triclinic Na₂Se₃Zr (P1̄) was studied in PBEsol (remark: doubtful), where its direction-averaged hole mass mh (harmonic mean) equals 0.835 m₀.